First-principles data

clean TiN(100) surface, reaction [C2H6N]* + RuCpEt(CO)2 → [C2H6N]Ru(C5H5)Et(CO)* + CO (RuCpEt(CO)2 = dicarbonyl(cyclopentadienyl)(ethyl)ruthenium) at a full inhibitor layer of bis(dimethylamino)dimethylsilane (bound by SiMe2(NMe2)2 → SiC4H12N* + C2H6N*; 1.1 per nm²), less one molecule per cell,, A = 1.78 nm² per cell
functional: r2SCAN+rVV10
remark: an unconfirmed saddle
d$_{TS}$(Ru–N), reacting atoms: 2.60 Å
d$_{TS}$(Ru–C), reacting atoms: 2.69 Å

Cl- and NH-capped β-Si$_{3}$N$_{4}$(0001) (6.0 and 6.0 sites/nm², respectively), reaction Ru(tmm)(CO)3 → Ru(tmm)(CO)2* + CO (Ru(tmm)(CO)3 = tricarbonyl(trimethylenemethane)ruthenium), A = 1.50 nm² per cell
functional: r2SCAN+rVV10
product-state length of the newly formed Ru–Cl bond: 2.61 Å